DFT results

According to rev-vdW-DF2, SiClCH3 adsorbed on Ni(111) (remark: this method missed its lab check) has a formation energy with CH4(g), SiH4(g), HCl(g) and H2(g) as reference species of -2.08 eV.
According to ωB97X-D3(BJ), gaseous CoCp(CO)2⁺ (doublet, cation of: dicarbonyl(cyclopentadienyl)cobalt) has a zero-point energy correction of 2.792 eV.
According to DFT (r2SCAN), an O atom (bonded to 4 In at 2.12 to 2.63 Å) in a-InZnO (In:Zn = 1:3) (sample 3, generated by quenching, no defect introduced) (remark: such values missed their lab check; a learned potential made the glass; the sign means little, as η is near 1) has a ¹⁷O quadrupole coupling constant (C_Q) of 3.34 MHz and a η (EFG) of 0.96.
At the r²SCAN-D4//ωB97X-D3(BJ) level, the gas-phase dissociative ionization e⁻ + AlMe2(OiPr) → AlMe(OiPr)⁺ + CH3 + 2 e⁻ (remark: not checked against measurements) shows a minimum energy thermochemically required for the reaction at 0 K of 9.64 eV.
According to RPBE on rescaled rev-vdW-DF2 geometries, the Mg_Si defect in the topmost plane of the Si-terminated (111) surface of CoSi2 (remark: the same calculation in rev-vdW-DF2 missed its lab check on pure metals; the thin clean slab is slightly more stable with its upper planes slid) has a formation energy of substitutional Mg on the Si site (referenced to the elemental solids) of 0.52 eV and an impurity segregation energy, E(this site) − E(same site type 6.1 Å deep) of -0.71 eV.
According to HSE06 ΔSCF on r²SCAN+rVV10 geometries, an O atom (in H2O, which has no bond to the surface; bonded to 2 H; donating an H bond to Cl) of reacted H2O2 (split into H2O (with no bond to the surface) and O (on Si)) on (2×1)-reconstructed Si(100) surface with each dimer atom capped by one Cl (adsorbed at a surface density of 0.85 × 10¹⁴ per cm²) (remark: not checked against measurements; other products may be lower) has an O 1s core-electron binding energy shift (ΔCEBE) from the O with bonded neighbours H and O in H2O2 vapour of -2.80 eV.
According to DFT (r2SCAN), an O atom (neighbours Ga at 1.80 Å (which has 3 O), Zn at 1.98 Å (4 O), In at 2.13 Å (6 O); 2.23 Å from the defect) at an O vacancy (charge +1; the missing O was bonded to 2 In and 1 Ga; nearest metals Ga at 1.7 Å, In at 2.2 Å, In at 2.4 Å, Ga at 3.2 Å and Zn at 3.4 Å) in amorphous indium gallium zinc oxide with an atomic ratio of In:Ga:Zn = 3:1:2 (remark: a learned potential made the glass; it may ionize in a larger cell; this form is never the stable one in HSE06) has a site-projected s spin magnetisation (PAW sphere) of 0.004 electrons and a np↑ − np↓ within the atomic PAW sphere of 0.053 electrons.
At the transition-state theory on rev-vdW-DF2//r²SCAN+rVV10 level, the reaction O-H* + SiH3(nBu) → O-SiH2(nBu)* + H2 (SiH3(nBu) = butylsilane) on methylated a-SiO2 (SiOCH model) with 2.8 Si-CH3 and 1.4 OH per nm² (surface cell area 1.45 nm², p = 10 Pa) (remark: this method missed its lab check on sticking probabilities; one patch of a glass that a learned potential made; the slab may have a lower form) shows a log10 of the net rate per site in s⁻¹ at 150 °C, ignoring competing reactions of -13.3, a log10 of the net rate per site in s⁻¹ at 250 °C, ignoring competing reactions of -11.1, a log10 of the net rate per site in s⁻¹ at 350 °C, ignoring competing reactions of -9.5 and a log10 of the net rate per site in s⁻¹ at 450 °C, ignoring competing reactions of -8.4.
At the PBE0-D3(BJ)//ωB97X-D3(BJ) level, the gas-phase ion-pair formation e⁻ + Hdmae → (CH3)2NCH2CH2⁺ (rearranged) + OH⁻ + e⁻ (parent molecule: 2-dimethylaminoethanol) (remark: not checked against measurements) shows a minimum energy thermochemically required for the reaction at 0 K of 7.10 eV.
At the PBEsol ΔSCF on HSE06 geometries level, an O atom (bonded to 2 Ga at 1.86 to 1.98 Å and 1 In at 2.22 Å; 2.5 Å from the defect's centre; 2.4 Å into the amorphous InGa3Zn2O8 from the interface) at an O vacancy (charge +2; 2.5 Å into the amorphous InGa3Zn2O8 from the interface) in a stack of a-HfO2/a-InGa3Zn2O8 stack (remark: atoms' shifts narrowly missed their lab check; one small model of the interface; includes a wider rearrangement of the stack) shows a ΔEB(O 1s) relative to the same atom in the defect-free system of 0.48 eV, a ΔEB^initial(O 1s) vs. the same atom without the defect of 0.57 eV and an O 1s ΔBE, final-state part (with defect minus without, same atom) of -0.09 eV.
At the ωB97M-V//ωB97X-D3(BJ) level, the gas-phase dissociation FeCpEt(CO)⁺ → FeCpEt + CO⁺ (remark: not checked against measurements) shows a reaction energy for dissociation at 0 K of 8.18 eV.
According to rev-vdW-DF2 on r²SCAN+rVV10 geometries, single Cr atom on freestanding 1H-MoS2 monolayer with an S divacancy formed by removing the top and bottom S atoms of one column (remark: not checked against measurements; the top is a crossing of two electronic states; assumes that the spin changes freely) has a cross-layer diffusion barrier starting at the landing site of 2.28 eV.
At the harmonic transition-state theory on rev-vdW-DF2 level, the reaction cyclo[CH2CHCHCHCHCH]* → C6H6* + H* on Si-terminated tetragonal WSi2(112) (remark: this method missed its lab check on barriers) shows a base-10 logarithm of the forward reaction rate constant in s⁻¹ at 200 °C of 6.6, a base-10 logarithm of the forward reaction rate constant in s⁻¹ at 300 °C of 8.1, a base-10 logarithm of the forward reaction rate constant in s⁻¹ at 400 °C of 9.1 and a log10 of the site-normalized backward rate constant in s⁻¹ at unit coverages, 300 °C of 4.5.
At the hybrid DFT (HSE06) level, Pb on Ta's site in B-Ta2O5 in C2/c (remark: the carriers may be the host's own; a charge may not be stable; not checked against measurements) shows a highest stable charge state of 1 e.
At the ωB97M-V/SMD//B3LYP-D4 level, the aqueous SiF3-SnH3 + HF reaction (Si–Sn cleavage, SiGeSn cluster model) (extra explicit waters: 3, etchant: 1 M, mechanism: associative) (remark: this method missed its lab check) shows a relative electronic energy of the pre-reactive complex (separated reactants set to zero) of -20.6 kJ mol⁻¹, a relative electronic energy of TS1 (Si–F formation and 2 H transfers, separated reactants taken as zero) of -17.4 kJ mol⁻¹, an electronic energy ΔE of the first intermediate (an adduct) with the separated reactants as zero of -51.5 kJ mol⁻¹, a ΔE(TS2, Si–Sn cleavage) relative to separated reactants of 6.6 kJ mol⁻¹, an INT2 electronic energy relative to infinitely separated reactants (bond broken, new substituent on the central atom) of -5.8 kJ mol⁻¹ and an electronic energy of the third intermediate relative to the separated reactants (with the bond broken and a new group on the center) of -21.4 kJ/mol.
According to r²SCAN+rVV10, the removal of one surface atom as ZnCl2(g) on rearranged form of amorphous InGaZnO4 with OH, after replacing 1.7 OH per nm² by Cl (1.16 nm² cell) (remark: not checked against measurements; an upper bound; one patch of a glass that a learned potential made) has an E_rem, lowest value among the sites found, any ligands sourced from the surface of 4.57 eV.